Calculated properties

HSE gives ScMnRhPt in F-43m a calculated energy gap of 0.00 eV.